Calculated properties

[harmonic transition-state theory on optB88-vdW//rev-vdW-DF2] CH2NC(CH3)NC* + O* → CHNC(CH3)NC* + OH* step on the (0001) surface of Co (remark: the same calculation in rev-vdW-DF2 missed its lab check on barriers): common logarithm of the rate constant of the forward reaction in s⁻¹ per site, at 200 °C and unit coverages = 2.8, common logarithm of the rate constant of the forward reaction in s⁻¹ per site, at 300 °C and unit coverages = 4.7, common logarithm of the rate constant of the forward reaction in s⁻¹ per site, at 400 °C and unit coverages = 6.0, log10 of the site-normalized backward rate constant in s⁻¹ at unit coverages, 300 °C = 5.0
[harmonic transition-state theory on optB88-vdW//rev-vdW-DF2] C2H6* dissociation to C2H5* + H* at the (111) surface of nickel (remark: the same calculation in rev-vdW-DF2 missed its lab check on barriers): base-10 logarithm of the forward reaction rate constant in s⁻¹ at 200 °C = 4.2, base-10 logarithm of the forward reaction rate constant in s⁻¹ at 300 °C = 5.5, base-10 logarithm of the forward reaction rate constant in s⁻¹ at 400 °C = 6.4, log10 of the site-normalized backward rate constant in s⁻¹ at unit coverages, 300 °C = 8.2, log10 of the reactive sticking probability at 300 °C = -5.9
[harmonic transition-state theory on r2SCAN+rVV10//rev-vdW-DF2] the reaction CCCH2CH(O)O* + O* → CCCHCH(O)O* + OH* on W(110) (remark: the same calculation in rev-vdW-DF2 missed its lab check on barriers): common logarithm of the rate constant of the forward reaction in s⁻¹ per site, at 200 °C and unit coverages = -8.7, common logarithm of the rate constant of the forward reaction in s⁻¹ per site, at 300 °C and unit coverages = -4.9, common logarithm of the rate constant of the forward reaction in s⁻¹ per site, at 400 °C and unit coverages = -2.2, log10 of the site-normalized backward rate constant in s⁻¹ at unit coverages, 300 °C = 7.0
[harmonic transition-state theory on r2SCAN+rVV10//rev-vdW-DF2] surface reaction CCO_ads → CO_ads + C_ads over Ru(0001) (remark: the same calculation in rev-vdW-DF2 missed its lab check on barriers): base-10 logarithm of the forward reaction rate constant in s⁻¹ at 200 °C = 9.8, base-10 logarithm of the forward reaction rate constant in s⁻¹ at 300 °C = 10.2, base-10 logarithm of the forward reaction rate constant in s⁻¹ at 400 °C = 10.6, log10 of the site-normalized backward rate constant in s⁻¹ at unit coverages, 300 °C = 2.9
[harmonic transition-state theory on rev-vdW-DF2] reaction Ru(CH3C(CH)C(CH2)CH3)(CO)3* → Ru(CO)3* + CH3C(CH)C(CH2)CH3* on Ru/Si-terminated CsCl-type RuSi(110) (remark: this method missed its lab check on barriers; the barrier may be too low, as DFT didn't follow the whole path): base-10 logarithm of the forward reaction rate constant in s⁻¹ at 200 °C = 8.4, base-10 logarithm of the forward reaction rate constant in s⁻¹ at 300 °C = 9.2, base-10 logarithm of the forward reaction rate constant in s⁻¹ at 400 °C = 9.8, log10 of the site-normalized backward rate constant in s⁻¹ at unit coverages, 300 °C = 5.8
[harmonic transition-state theory on optB88-vdW//rev-vdW-DF2] the reaction Al(CH3)3F* + MoOF3* → Al(CH3)2F* + MoO(CH3)F3* on Mo(110) (remark: the same calculation in rev-vdW-DF2 missed its lab check on barriers; a lower minimum lies just before the saddle; only an estimate, as no saddle converged; further bonds break past the saddle): common logarithm of the rate constant of the forward reaction in s⁻¹ per site, at 200 °C and unit coverages = 8.0, common logarithm of the rate constant of the forward reaction in s⁻¹ per site, at 300 °C and unit coverages = 8.8, common logarithm of the rate constant of the forward reaction in s⁻¹ per site, at 400 °C and unit coverages = 9.3
[harmonic transition-state theory on rev-vdW-DF2] surface reaction CH3N(CH2)CH3_ads → CH3N(CH)CH3_ads + H_ads on RhAl(110), Al/Rh termination (remark: this method missed its lab check on barriers): base-10 logarithm of the forward reaction rate constant in s⁻¹ at 200 °C = 7.1, base-10 logarithm of the forward reaction rate constant in s⁻¹ at 300 °C = 8.1, base-10 logarithm of the forward reaction rate constant in s⁻¹ at 400 °C = 8.8, log10 of the site-normalized backward rate constant in s⁻¹ at unit coverages, 300 °C = 6.7
[harmonic transition-state theory on RPBE//rev-vdW-DF2] CH3OH(a) → CH3O(a) + H(a) step on the C49-TiSi2(021) slab terminated by Si (bulk cell with a < c < b): base-10 logarithm of the forward reaction rate constant in s⁻¹ at 200 °C = 6.3, base-10 logarithm of the forward reaction rate constant in s⁻¹ at 300 °C = 7.3, base-10 logarithm of the forward reaction rate constant in s⁻¹ at 400 °C = 8.0, log10 of the site-normalized backward rate constant in s⁻¹ at unit coverages, 300 °C = -2.8, log10 of the reactive sticking probability at 300 °C = -8.5
[harmonic transition-state theory on RPBE//rev-vdW-DF2] the reaction CH3C(CH2)N* → CH2C(CH2)N* + H* on Ni/Si-terminated NiSi(111): base-10 logarithm of the forward reaction rate constant in s⁻¹ at 200 °C = 1.8, base-10 logarithm of the forward reaction rate constant in s⁻¹ at 300 °C = 3.6, base-10 logarithm of the forward reaction rate constant in s⁻¹ at 400 °C = 5.0
[harmonic transition-state theory on r2SCAN+rVV10//rev-vdW-DF2] CCCCC* dissociation into CCCC* and C* on the Si-terminated NbSi2(10-12) surface (remark: the same calculation in rev-vdW-DF2 missed its lab check on barriers; the surface itself rearranges): base-10 logarithm of the forward reaction rate constant in s⁻¹ at 200 °C = -2.1, base-10 logarithm of the forward reaction rate constant in s⁻¹ at 300 °C = 0.5, base-10 logarithm of the forward reaction rate constant in s⁻¹ at 400 °C = 2.3, log10 of the site-normalized backward rate constant in s⁻¹ at unit coverages, 300 °C = -4.2
[harmonic transition-state theory on rev-vdW-DF2] SiHF3_ad → SiHF2_ad + F_ad on PtSi (011) (Si-terminated, axes b < a < c) (remark: this method missed its lab check on barriers): base-10 logarithm of the forward reaction rate constant in s⁻¹ at 200 °C = 3.4, base-10 logarithm of the forward reaction rate constant in s⁻¹ at 300 °C = 4.8, base-10 logarithm of the forward reaction rate constant in s⁻¹ at 400 °C = 5.8, log10 of the site-normalized backward rate constant in s⁻¹ at unit coverages, 300 °C = -3.0, log10 of the reactive sticking probability at 300 °C = -8.7
[harmonic transition-state theory on rev-vdW-DF2] surface reaction CH3CH(CH3)CH3_ads → CH3CH(CH2)CH3_ads + H_ads on Al3Sc(111), Al/Sc termination (remark: this method missed its lab check on barriers): base-10 logarithm of the forward reaction rate constant in s⁻¹ at 200 °C = 0.0, base-10 logarithm of the forward reaction rate constant in s⁻¹ at 300 °C = 2.1, base-10 logarithm of the forward reaction rate constant in s⁻¹ at 400 °C = 3.6, log10 of the site-normalized backward rate constant in s⁻¹ at unit coverages, 300 °C = 3.6, log10 of the reactive sticking probability at 300 °C = -9.6
[harmonic transition-state theory on RPBE//rev-vdW-DF2] surface reaction Ta(NH)Br4(ads) + H(ads) → Ta(NH)Br3(ads) + HBr(ads) on N-terminated ε-TaN(10-11) (remark: only an estimate, as no saddle converged): common logarithm of the rate constant of the forward reaction in s⁻¹ per site, at 200 °C and unit coverages = -4.3, common logarithm of the rate constant of the forward reaction in s⁻¹ per site, at 300 °C and unit coverages = -1.3, common logarithm of the rate constant of the forward reaction in s⁻¹ per site, at 400 °C and unit coverages = 0.7, log10 of the site-normalized backward rate constant in s⁻¹ at unit coverages, 300 °C = 12.1
[harmonic transition-state theory on RPBE//rev-vdW-DF2] cleavage of fluorine from surface-bound Al(C2H5)2F, with Al(C2H5)2 and F both staying adsorbed, on Al3Ti(110) terminated by aluminum: base-10 logarithm of the forward reaction rate constant in s⁻¹ at 200 °C = 8.2, base-10 logarithm of the forward reaction rate constant in s⁻¹ at 300 °C = 9.0, base-10 logarithm of the forward reaction rate constant in s⁻¹ at 400 °C = 9.6, log10 of the site-normalized backward rate constant in s⁻¹ at unit coverages, 300 °C = 10.3, log10 of the reactive sticking probability at 300 °C = -5.8
[harmonic transition-state theory on r2SCAN+rVV10//rev-vdW-DF2] surface reaction AlClF_ads → AlF_ads + Cl_ads on NiAl(110), Al/Ni termination (remark: the same calculation in rev-vdW-DF2 missed its lab check on barriers; the saddle has no imaginary mode on a rigid slab): base-10 logarithm of the forward reaction rate constant in s⁻¹ at 200 °C = 6.3, base-10 logarithm of the forward reaction rate constant in s⁻¹ at 300 °C = 7.4, base-10 logarithm of the forward reaction rate constant in s⁻¹ at 400 °C = 8.2, log10 of the site-normalized backward rate constant in s⁻¹ at unit coverages, 300 °C = 11.8
[harmonic transition-state theory on RPBE//rev-vdW-DF2] the reaction Co(CH3CH(CH2)NC(CH3)NCH(CH3)CH3)(iPr-amd)* → Co(iPr-amd)* + CH3CH(CH2)NC(CH3)NCH(CH3)CH3* on Al/Co-terminated CoAl(110), iPr-amd: N,N'-diisopropylacetamidinate (remark: the program warned about an electronic state): base-10 logarithm of the forward reaction rate constant in s⁻¹ at 200 °C = 0.2, base-10 logarithm of the forward reaction rate constant in s⁻¹ at 300 °C = 2.4, base-10 logarithm of the forward reaction rate constant in s⁻¹ at 400 °C = 3.9, log10 of the site-normalized backward rate constant in s⁻¹ at unit coverages, 300 °C = -7.2
[harmonic transition-state theory on rev-vdW-DF2] splitting of CH3CO* into co-products CH3* and CO* on the (211) face of iridium (remark: this method missed its lab check on barriers): base-10 logarithm of the forward reaction rate constant in s⁻¹ at 200 °C = 3.9, base-10 logarithm of the forward reaction rate constant in s⁻¹ at 300 °C = 5.6, base-10 logarithm of the forward reaction rate constant in s⁻¹ at 400 °C = 6.7, log10 of the site-normalized backward rate constant in s⁻¹ at unit coverages, 300 °C = -2.8
[harmonic transition-state theory on rev-vdW-DF2] O2 dissociation (O2* → 2 O*) on Rh(111) with 1.3 preadsorbed acac ligands per nm², 1.57 nm² cell, acac: acetylacetonate (remark: this method missed its lab check on clean surfaces' barriers): base-10 logarithm of the forward reaction rate constant in s⁻¹ at 200 °C = 12.7, base-10 logarithm of the forward reaction rate constant in s⁻¹ at 300 °C = 12.8, base-10 logarithm of the forward reaction rate constant in s⁻¹ at 400 °C = 12.8, log10 of the site-normalized backward rate constant in s⁻¹ at unit coverages, 300 °C = -10.1
[harmonic transition-state theory on RPBE//rev-vdW-DF2] the reaction Cu(dmap)* → Cu(CH3N(CH3)CH2C(CH3)O)* + H* on Al-terminated θ-CuAl2(001), dmap: 1-dimethylamino-2-propoxide (remark: the barrier may be too low, as DFT didn't follow the whole path): base-10 logarithm of the forward reaction rate constant in s⁻¹ at 200 °C = -0.6, base-10 logarithm of the forward reaction rate constant in s⁻¹ at 300 °C = 1.9, base-10 logarithm of the forward reaction rate constant in s⁻¹ at 400 °C = 3.7, log10 of the site-normalized backward rate constant in s⁻¹ at unit coverages, 300 °C = 6.0
[harmonic transition-state theory on optB88-vdW//rev-vdW-DF2] elementary step SiH3SiH* → SiH3* + SiH* on Ni-terminated δ-phase Ni2Si(100) (b < a < c setting) (remark: the same calculation in rev-vdW-DF2 missed its lab check on barriers): base-10 logarithm of the forward reaction rate constant in s⁻¹ at 200 °C = 11.0, base-10 logarithm of the forward reaction rate constant in s⁻¹ at 300 °C = 11.3, base-10 logarithm of the forward reaction rate constant in s⁻¹ at 400 °C = 11.5, log10 of the site-normalized backward rate constant in s⁻¹ at unit coverages, 300 °C = 7.4
[harmonic transition-state theory on r2SCAN+rVV10//rev-vdW-DF2] reaction Co(iPr-amd)* → Co(CH3CH(CH3)NC(CH3)NC(CH3)CH3)* + H* on Co/Si-terminated CoSi(100), iPr-amd: N,N'-diisopropylacetamidinate (remark: the same calculation in rev-vdW-DF2 missed its lab check on barriers; the energy of spin polarization is rev-vdW-DF2's; the barrier may be too low, as DFT didn't follow the whole path; the slab's lower magnetic state isn't used): base-10 logarithm of the forward reaction rate constant in s⁻¹ at 200 °C = 1.3, base-10 logarithm of the forward reaction rate constant in s⁻¹ at 300 °C = 3.4, base-10 logarithm of the forward reaction rate constant in s⁻¹ at 400 °C = 4.9, log10 of the site-normalized backward rate constant in s⁻¹ at unit coverages, 300 °C = 3.3
[harmonic transition-state theory on RPBE//rev-vdW-DF2] cleavage of chlorine from surface-bound SiCl2N(CH3)2, with SiClN(CH3)2 and Cl both staying adsorbed, on NiSi2(111) terminated by silicon: base-10 logarithm of the forward reaction rate constant in s⁻¹ at 200 °C = 1.8, base-10 logarithm of the forward reaction rate constant in s⁻¹ at 300 °C = 3.4, base-10 logarithm of the forward reaction rate constant in s⁻¹ at 400 °C = 4.6, log10 of the site-normalized backward rate constant in s⁻¹ at unit coverages, 300 °C = 3.4
[harmonic transition-state theory on r2SCAN+rVV10//rev-vdW-DF2] surface reaction Ti(NH3)F_ads → Ti(NH3)_ads + F_ads on TiN(100), N/Ti termination (remark: the same calculation in rev-vdW-DF2 missed its lab check on barriers): base-10 logarithm of the forward reaction rate constant in s⁻¹ at 200 °C = 0.3, base-10 logarithm of the forward reaction rate constant in s⁻¹ at 300 °C = 2.7, base-10 logarithm of the forward reaction rate constant in s⁻¹ at 400 °C = 4.3
[harmonic transition-state theory on rev-vdW-DF2] Al(CH3CH(CH2)CH3)Cl2* decomposition to Al(CH3CH(CH2)CH3)Cl* + Cl* over the Al/Ir-terminated (110) surface of IrAl (remark: this method missed its lab check on barriers; the saddle has no imaginary mode on a rigid slab): base-10 logarithm of the forward reaction rate constant in s⁻¹ at 200 °C = 9.5, base-10 logarithm of the forward reaction rate constant in s⁻¹ at 300 °C = 10.1, base-10 logarithm of the forward reaction rate constant in s⁻¹ at 400 °C = 10.5, log10 of the site-normalized backward rate constant in s⁻¹ at unit coverages, 300 °C = 10.4, log10 of the reactive sticking probability at 300 °C = 0.0